Calculated properties

clean (0001)-oriented α-Al$_{2}$O$_{3}$ surface, surface Al atom (bonded to 3 O, and to Cl of the adsorbate; 0.3 Å above the adsorbate-free surface's top heavy atom) beside reacted SiMeCl3 (split into CH3Cl2Si (on Al and O) and Cl (on Al)), surface concentration Γ = 0.73 nm⁻² / PBEsol ΔSCF on r2SCAN+rVV10 geometries (remark: its lab check passed, but had no case like this; other products may be lower) / Al 2p3/2 BE shift from the substrate signal 0.25 eV
a free-standing (100) film of 6 cation layers cut from body-centred tetragonal (P42/mnm) GaN, indexed on a 5.5 × 5.5 × 3.2 Å cell, bare / r2SCAN+rVV10 (remark: the same calculation in HSE06 missed its lab check; the k-mesh can miss a band edge) / ionisation energy from the bulk band edge (mean of both faces) 5.94 eV
clean W(110), HfCl4 adsorbed on a full inhibitor layer of N,N-dimethylaniline (bound by PhNMe2 → C8H10N* + ½ H2; 2.0 per nm²), 1.48 nm² supercell / transition-state theory on rev-vdW-DF2//r2SCAN+rVV10 (remark: not checked against measurements; with estimated vibrations) / Arrhenius activation energy E$_{a}$,des for desorption of the intact molecule, T = 250 °C 0.80 eV / log10 of the first-order rate constant for molecular desorption in s⁻¹ at 150 °C 8.8 / log10 of the first-order rate constant for molecular desorption in s⁻¹ at 250 °C 10.6 / log10 of the first-order rate constant for molecular desorption in s⁻¹ at 350 °C 11.9
amorphous InGaZnO4 (cooled at 3 K/ps), O atom (bonded to 3 In and 1 Ga; 3.68 Å from the defect) at an O vacancy (charge +2; the missing O was bonded to 2 In, 1 Ga and 1 Zn; nearest metals In at 2.0 Å, Zn at 2.1 Å, Ga at 2.3 Å, In at 2.8 Å and In at 2.8 Å) / r2SCAN (remark: not checked against measurements; a learned potential made the glass; includes a lasting rearrangement of the glass; without the cell's charged background, about 0.2 eV higher per unit of positive charge; with the core hole its sign may differ) / ΔE$_{B}$(O 1s, initial state) with respect to the pristine-film O average 0.27 eV / initial-state O 1s core-level binding energy shift relative to the same atom in the defect-free structure -0.14 eV
a free-standing (001) film of 4 cation layers cut from α-PbO2-type (Pbcn) TiO2, indexed on a 4.5 × 5.5 × 4.9 Å cell, bare / r2SCAN+rVV10 (remark: not checked against measurements) / out-of-plane distance between metal-ion layers 1 and 2, numbered from each free surface and averaged over the two 2.352 Å / out-of-plane distance between metal-ion layers 2 and 3, numbered from each free surface and averaged over the two 2.536 Å
Rh$_{2}$Si in Pnma, native silicon interstitial / PBEsol (remark: the same calculation in r2SCAN missed its lab check on diffusion in compounds) / activation energy for migration along [100] 0.65 eV / diffusion activation energy Q along the a axis, defect formation plus migration, stoichiometric composition at 300 °C 4.68 eV / migration energy along a, referenced to the lowest-energy metastable state on the migration path 0.50 eV / b-axis migration barrier 0.33 eV / activation energy for diffusion along b (formation + migration), stoichiometric crystal at 300 °C 4.36 eV / migration barrier along c 1.00 eV
polar orthorhombic (Pca21) ZrO2 with Ca on 3.12% of the cation sites and compensating vacancies on 1.56% of the O sites, (001) film at -2% biaxial strain, one quasi-random Zr31CaO63 cell, single domain, axis 1 the long one and 3 along the polarization as counted from fluorite / LDA (remark: not checked against measurements) / elastic stiffness coefficient c11 (Voigt notation) 431 GPa / elastic stiffness coefficient c22 (Voigt notation) 382 GPa / elastic stiffness coefficient c33 (Voigt notation) 407 GPa / elastic stiffness coefficient c23 (Voigt notation) 151 GPa / elastic stiffness coefficient c13 (Voigt notation) 154 GPa / elastic stiffness coefficient c12 (Voigt notation) 211 GPa
dehydrated a-SiO$_{2}$ (strained, exposed Si sites, 1.4 free OH nm⁻²), C atom (in C3H9Si; bonded to 3 H and Si; one of 3 alike) of the adsorbed product of the step O-H* + SiMe3(NMe2) → O-SiMe3* + HNMe2, surface concentration Γ = 0.69 nm⁻² / PBEsol ΔSCF on r2SCAN+rVV10 geometries (remark: its lab check passed, but had no case like this; one small patch, and a learned potential made the glass; the surface is metastable, as it has a lower form; the product may have lower forms) / binding energy E$_{b}$ of the carbon 1s level with respect to the vacuum level of the surface without adsorbates (calibrated to one measured line) 289.64 eV
wurtzite-structure GaN containing 12.5 at.% calcium and 12.5 at.% titanium relative to total cations, stress-free, Ga$_{36}$Ca$_{6}$Ti$_{6}$N$_{48}$ SQS supercell, one configuration / LDA (remark: the same calculation in r2SCAN+rVV10 missed its lab check) / ε$_{∞}$ perpendicular to c 6.34 / extraordinary component of the high-frequency dielectric tensor, E ∥ c 6.57
gaseous Ta(O)H(OiPr)2, name: hydridodiisopropoxooxotantalum / ωB97M-V//ωB97X-D3(BJ) (remark: not checked against measurements; the ion is at best metastable) / VDE (anion) 0.93 eV
c-Si, substitutional manganese atom, neutral defect with 3 unpaired electrons, concentration 1 × 10²⁰ cm⁻³ / PBEsol (partly with r2SCAN force constants) + T-matrix and Boltzmann transport (remark: the same calculation in r2SCAN missed its lab check; leaves out scattering by the defect's spin or reorientation; rough, as its electronic state depends on the k-points; rough, as an atom is too loosely held to be harmonic) / mean phonon scattering rate at 1 THz due solely to defect-induced IFC changes 900 ns⁻¹ / mean phonon scattering rate at 1.5 THz due solely to defect-induced IFC changes 140 ns⁻¹ / mean phonon scattering rate at 2 THz due solely to defect-induced IFC changes 66 ns⁻¹ / mean phonon scattering rate at 3 THz due solely to defect-induced IFC changes 190 ns⁻¹ / mean phonon scattering rate at 4 THz due solely to defect-induced IFC changes 120 ns⁻¹ / mean phonon scattering rate at 6 THz due solely to defect-induced IFC changes 110 ns⁻¹
the gas-phase reaction AlI → Al + I / ωB97M-V//PBE0-D3(BJ) (remark: not checked against measurements) / DH_298 (bond dissociation enthalpy) 355.4 kJ/mol / reaction free energy at 298 K and 1 bar 326 kJ/mol / reaction free energy at 500 K and 1 bar 306 kJ/mol / reaction free energy at 700 K and 1 bar 286 kJ/mol